dissociation of adsorbed CH2CHCCH2O into adsorbed CHCHCCH2O and H on Ru(10-11) by RPBE//rev-vdW-DF2 => activation barrier from the adsorbed reactant 0.31 eV
SiF4(a) → SiF3(a) + F(a) on the Mo(110) surface with a preadsorbed silicon density of 14.3 atoms/nm², surface cell area 1.12 nm² by optB88-vdW//rev-vdW-DF2 (remark: the same calculation in rev-vdW-DF2 missed its lab check on clean surfaces' barriers) => activation barrier from the adsorbed reactant 0.90 eV, reverse activation barrier from the separately adsorbed products 1.07 eV, energy of the transition state relative to the gas-phase reactant 0.61 eV
dissociation of adsorbed CH3CH(CH3)OH into adsorbed CH3CH(CH3)O and H on CO-precovered Rh(111) (9.9 CO per nm²), surface cell area 1.01 nm² by r²SCAN+rVV10//rev-vdW-DF2 (remark: the same calculation in rev-vdW-DF2 missed its lab check on clean surfaces' barriers; the slab's lower magnetic state isn't used) => activation barrier from the adsorbed reactant 1.45 eV, energy of the transition state relative to the gas-phase reactant 0.42 eV, energy of the transition state less that on the clean surface, both relative to the gas 0.61 eV
the reaction Ir(EtCp)(cod)* → Ir(cod)* + (EtCp)* on Ir(211), cod: 1,5-cyclooctadiene by r²SCAN+rVV10//rev-vdW-DF2 (remark: the same calculation in rev-vdW-DF2 missed its lab check) => activation barrier from the adsorbed reactant 0.57 eV, energy of the transition state relative to the gas-phase reactant -4.58 eV